Calculated properties

Compound	Space group	Functional	Result
BeZn2CdS4	P-42m	r²SCAN	lowest ω_opt(Γ) (< 0 if imaginary) 76.09 cm^-1; mean electronic dielectric constant ε∞ 5.361; directionally averaged long-wavelength refractive index 2.315; optical birefringence (extraordinary minus ordinary) -0.022
K2Li2TiSe4	C2/m	HSE12	lowest ω_opt(Γ) (< 0 if imaginary) -59.99 cm^-1